Calculated properties

gaseous WCl4(OiPr)2, name: tetrachlorodiisopropoxotungsten by B2GP-PLYP-D3(BJ)//ωB97X-D3(BJ) (remark: not checked against measurements) -> vertical ionization energy 10.11 eV, vertical electron affinity 2.86 eV, adiabatic electron affinity 3.15 eV, anion vertical detachment energy 3.27 eV
gaseous SnEtCl3, name: trichloro(ethyl)tin by CCSD(T)//ωB97X-D3(BJ) (remark: not checked against measurements) -> vertical ionization energy 10.84 eV, adiabatic ionization energy 9.98 eV, vertical electron affinity 0.28 eV, adiabatic electron affinity 1.68 eV, anion vertical detachment energy 3.10 eV
gaseous WMe5, name: pentamethyltungsten by CCSD(T)//ωB97X-D3(BJ) (remark: not checked against measurements) -> vertical ionization energy 6.72 eV, adiabatic ionization energy 6.62 eV, vertical electron affinity 0.17 eV, adiabatic electron affinity 0.97 eV, anion vertical detachment energy 1.70 eV
gaseous Rh(Me-amd), name: (N,N'-dimethylacetamidinato)rhodium by CCSD(T)//ωB97X-D3(BJ) (remark: not checked against measurements; a ground state's spin is unsure; spin-contaminated) -> vertical ionization energy 6.41 eV, adiabatic ionization energy 6.24 eV, adiabatic electron affinity 0.37 eV
gaseous Cu(nacnac)(OH2), name: aqua(N,N'-dimethyl-2,4-pentanediiminato)copper by PBE0-D3(BJ)//ωB97X-D3(BJ) (remark: not checked against measurements) -> vertical ionization energy 6.17 eV
gaseous V(vinyl)Cl3, name: trichloro(vinyl)vanadium by CCSD(T)//ωB97X-D3(BJ) (remark: not checked against measurements; a large triples correction; this method's vertical and adiabatic electronic energies are in an impossible order, so at least one is poor) -> vertical ionization energy 8.55 eV
gaseous V(NHMe)4, name: tetrakis(methylamido)vanadium by ωB97M-V//ωB97X-D3(BJ) (remark: not checked against measurements) -> vertical ionization energy 7.15 eV, adiabatic ionization energy 6.42 eV, adiabatic electron affinity 0.61 eV
gaseous MgCp(vinyl), name: (cyclopentadienyl)(vinyl)magnesium by ωB97M-V//ωB97X-D3(BJ) (remark: not checked against measurements) -> vertical ionization energy 8.88 eV, adiabatic ionization energy 8.22 eV
gaseous SiCl3(OiPr), name: trichloro(isopropoxy)silane by CCSD(T)//ωB97X-D3(BJ) (remark: not checked against measurements) -> vertical ionization energy 11.09 eV, adiabatic ionization energy 10.28 eV, adiabatic electron affinity 0.26 eV, anion vertical detachment energy 2.49 eV
gaseous Co(CO)(NO)(NMe3), name: carbonyl(nitrosyl)(trimethylamine)cobalt by PBE0-D3(BJ)//ωB97X-D3(BJ) (remark: not checked against measurements) -> vertical ionization energy 6.64 eV, adiabatic ionization energy 6.42 eV, adiabatic electron affinity 0.42 eV, anion vertical detachment energy 0.80 eV
gaseous SiF3(iPr-amd), name: (N,N'-diisopropylacetamidinato)trifluorosilane by PBE0-D3(BJ)//ωB97X-D3(BJ) (remark: not checked against measurements) -> vertical ionization energy 8.38 eV, adiabatic ionization energy 8.05 eV
gaseous Cr(C2H4)(CO)4, name: tetracarbonyl(ethylene)chromium by ωB97M-V//ωB97X-D3(BJ) (remark: not checked against measurements) -> vertical ionization energy 7.61 eV, vertical electron affinity 1.05 eV, adiabatic electron affinity 1.40 eV, anion vertical detachment energy 2.10 eV
gaseous CuCl(NMe3), name: chloro(trimethylamine)copper by CCSD(T)//ωB97X-D3(BJ) (remark: not checked against measurements) -> vertical ionization energy 8.82 eV, adiabatic ionization energy 8.78 eV
gaseous MgCp(NEt2), name: (cyclopentadienyl)(diethylamido)magnesium by B2GP-PLYP-D3(BJ)//ωB97X-D3(BJ) (remark: not checked against measurements) -> vertical ionization energy 7.01 eV, adiabatic ionization energy 6.76 eV
gaseous CoF4, name: cobalt tetrafluoride by B2GP-PLYP-D3(BJ)//ωB97X-D3(BJ) (remark: not checked against measurements; this method's vertical and adiabatic electronic energies are in an impossible order, so at least one is poor) -> vertical ionization energy 15.10 eV
gaseous Ti(OMe)3(OSiMe3), name: trimethoxo(trimethylsiloxo)titanium by ωB97M-V//ωB97X-D3(BJ) (remark: not checked against measurements) -> vertical ionization energy 9.66 eV, adiabatic ionization energy 8.71 eV, adiabatic electron affinity 0.66 eV, anion vertical detachment energy 1.57 eV
gaseous Pt(MeCp)HMe2, name: hydridodimethyl(methylcyclopentadienyl)platinum by r2SCAN-D4//ωB97X-D3(BJ) (remark: not checked against measurements) -> vertical ionization energy 7.79 eV, adiabatic ionization energy (the cation is rearranged) 7.04 eV, adiabatic electron affinity (the anion is rearranged) 0.33 eV, anion vertical detachment energy (the anion is rearranged) 1.97 eV
gaseous SnCl3(hfac), name: trichloro(hexafluoroacetylacetonato)tin by r2SCAN-D4//ωB97X-D3(BJ) (remark: not checked against measurements) -> vertical ionization energy 10.13 eV, adiabatic ionization energy 9.89 eV, vertical electron affinity 2.19 eV, adiabatic electron affinity 2.97 eV, anion vertical detachment energy 3.47 eV
gaseous BCl2(acac), name: (acetylacetonato)dichloroborane by CCSD(T)//ωB97X-D3(BJ) (remark: not checked against measurements) -> vertical ionization energy 9.92 eV, adiabatic ionization energy 9.43 eV, vertical electron affinity 0.96 eV
gaseous ScCp2(SiH3), name: bis(cyclopentadienyl)(silyl)scandium by B2GP-PLYP-D3(BJ)//ωB97X-D3(BJ) (remark: not checked against measurements) -> vertical ionization energy 7.55 eV, adiabatic ionization energy (the cation is rearranged) 6.92 eV, vertical electron affinity 0.35 eV, adiabatic electron affinity 0.61 eV, anion vertical detachment energy 0.61 eV
gaseous Se(NHMe)(NEtMe), name: (ethylmethylamido)(methylamido)selenium by r2SCAN-D4//ωB97X-D3(BJ) (remark: not checked against measurements) -> vertical ionization energy 7.78 eV
gaseous AsCl2(hmds), name: (bis(trimethylsilyl)amino)dichloroarsine by B2GP-PLYP-D3(BJ)//ωB97X-D3(BJ) (remark: not checked against measurements) -> vertical ionization energy 9.26 eV, adiabatic ionization energy 8.64 eV, adiabatic electron affinity 1.64 eV, anion vertical detachment energy 3.45 eV
gaseous Hf(NHtBu)(OMe)3, name: (tert-butylamido)trimethoxohafnium by B2GP-PLYP-D3(BJ)//ωB97X-D3(BJ) (remark: not checked against measurements) -> vertical ionization energy 8.01 eV, adiabatic ionization energy 7.44 eV
gaseous Ta(SiH3)F4, name: tetrafluoro(silyl)tantalum by CCSD(T)//ωB97X-D3(BJ) (remark: not checked against measurements) -> vertical ionization energy 10.68 eV, adiabatic ionization energy (the cation is rearranged) 8.36 eV, vertical electron affinity 0.78 eV, adiabatic electron affinity 1.51 eV, anion vertical detachment energy 2.16 eV